* MgHgZnTe₃ (P3m1): PET-OMAD-S (machine-learned potential) bulk modulus B0 40 GPa